First-principles data

Compound  Symmetry  System  Theory  Remark  Result
RuAl  Pm-3m  Nb on Ru's site  r²SCAN  -  relaxation volume (216-site supercell) 7.4 Å³; distance from the defect atom to the nearest Al atom 2.77 Å; Bader charge of the Nb defect atom 0.81 e
NH2 on Ge(100)-(2×1) with each dimer atom capped by a single H  -  coverage 0.78 per nm², intact  r2SCAN+rVV10  at best metastable, as a reacted form is lower in r2SCAN+rVV10; a bond of the surface opens  shortest bond from adsorbate N to surface Ge 1.86 Å; largest change in N-H bond length on adsorption -0.011 Å
2H-WS2 (space group P63/mmc) with Cl replacing 1.56% of the S atoms (5.7×10²⁰ cm⁻³)  -  bulk layered crystal, periodic array of neutral dopants, at the undoped r2SCAN+rVV10 lattice, no spin-orbit coupling  LAK on r2SCAN+rVV10 geometries  not checked against measurements; its carriers are neither clearly free nor bound  magnetic moment per dopant 0.88 μB; magnetic moment on Cl 0.04 μB; magnetic moment on Cl's neighbors 0.61 μB
C_i near the SiO2/4H-SiC(1-100) interface  -  0.1 Å into the amorphous SiO2 from interface 1, bonded to 1 C + 1 O + 1 Si at charge +2, bonded to 1 C + 3 Si at charge -2  HSE06  one site in one model; a metastable level; this method missed its lab check; includes rebonding  vertical level above valence band of 4H-SiC (charge +2 to +1) 2.37 eV; relaxation energy after the vertical transition (charge +2 to +1) 1.35 eV; vertical level above valence band of 4H-SiC (charge +1 to +2) -0.18 eV; relaxation energy after the vertical transition (charge +1 to +2) 1.20 eV; mass-weighted displacement ΔQ between the charge states (+2/+1) 9.3 amu^½ Å
tetragonal (P42/nmc) ZrO2 with Sr on 3.12% of the cation sites and compensating vacancies on 1.56% of the O sites  -  clamped to the polar phase's (111) plane at +3% biaxial strain, in its own lowest orientation, one quasi-random Zr31SrO63 cell  r2SCAN+rVV10  not checked against measurements; the tetragonal cell is distorted, and is tetragonal only on average  mean optical permittivity 4.93
cleavage of the Si–O bond by aqueous HF2⁻ in the Si(OSiH3)3-OH cluster model of SiO2  -  3 further explicit waters, etchant at 1 mol/L, associative path  ωB97M-V/SMD//B3LYP-D4  this method missed its lab check  Gibbs energy of the product complex relative to the separated reactants (25 °C) -4.0 kJ/mol
monoclinic ZrO2, space group P21/c, with Y on 6.25% and Ta on 6.25% of cation sites  -  clamped to the polar phase's (001) plane at 0% biaxial strain, in its own lowest orientation, one quasi-random Zr28Y2Ta2O64 cell  r2SCAN+rVV10  not checked against measurements  mean static permittivity (at fixed strain) 20.2; static permittivity normal to the film (at fixed strain, with its long axis along the film's normal and its twofold axis in the film's plane) 16.6; mean optical permittivity 4.91; lowest principal static permittivity (at fixed strain) 16.3; middle principal static permittivity (at fixed strain) 21.7; highest principal static permittivity (at fixed strain) 22.5
amorphous SiO2 with free OH at a surface density of 1.4 groups/nm²  -  one impact of a neutral 5 eV H atom, incident along the normal, aimed at a point 0.1 Å from the highest Si atom, on a line that passes 1.28 Å from O at the top and 1.96 Å from H 0.1 Å above the top, slab at 0 K, at the moment of the greatest force on the projectile  r2SCAN+rVV10 on r2SCAN geometries  not checked against measurements; one trajectory, not a mean; a learned potential made the glass  potential energy (relative to the slab at rest and the projectile far away) 4.38 eV
(CH3)3CNH/ε-TaN(10-11) (N-terminated surface)  -  -  rev-vdW-DF2  -  net Bader charge on the adsorbate -0.53 e; work function change on adsorption (one adsorbate per 1.12 nm²) -0.49 eV; highest harmonic wavenumber of the adsorbate 3312 cm-1
Hf0.5Zr0.5O2 (polar orthorhombic Pca2₁) doped with Er on 12.5% of the cation sublattice and charge-balanced by vacancies on 3.12% of O sites  -  stress-free, one quasi-random Hf14Zr14Er4O62 cell  HSE06 on r2SCAN+rVV10 geometries  not checked against measurements; 4f levels left out  theoretical band gap (counting any defect levels) 5.32 eV
single Al vacancy at the mixed Al/Hf-terminated HfAl(001) surface (CrB type)  -  ideal cut  r²SCAN  not checked against measurements; this ideal face wouldn't be stable in equilibrium  Vineyard attempt frequency (along [100]) 18 THz; magnitude of the saddle's imaginary frequency (along [100]) 2.5 THz
(10-14) twin boundary in corundum Al2O3  -  -  HSE06  not checked against measurements  work of separation 2.50 J/m²